Computed values

DFT-PBE predicts that ZrMn9In2 (space group P4/mbm, No. 127) has an energy of formation of 0.09 eV/atom.

WC gives NiAgCu2 (space group P-3m1, No. 164) an energy of formation of 0.14 eV/atom.